ordered Sn0.5Ge0.5AlO3 [R3] | DFT-LDA | electron band mass 0.70 m_e